Calculated properties

When an O atom (neighbours Ga at 1.85 Å (which has 4 O), Ga at 1.90 Å (5 O), In at 2.09 Å (3 O); 3.79 Å from the defect) at an O vacancy holding one H (charge -1; as H on metal; the missing O was bonded to 2 In and 2 Zn; nearest metals In at 1.5 Å, In at 2.1 Å, Zn at 2.5 Å, Zn at 2.6 Å and Ga at 3.9 Å) in InGaZnO4 in a low-density amorphous state at 5.24 g/cm³ is calculated with r2SCAN (remark: such values missed their lab check; a learned potential made the glass; metals trap two of the electrons, and in HSE06 such forms are almost never as stable as charge +1), the C_Q (e²qQ/h) of ¹⁷O is 4.00 MHz and the asymmetry parameter η of the electric field gradient tensor is 0.36.